First-principles data

At the GGA-PBEsol level, BiSbIn2S6 in Pm (remark: doubtful) shows a cell angle beta (conventional cell) of 90.61 °.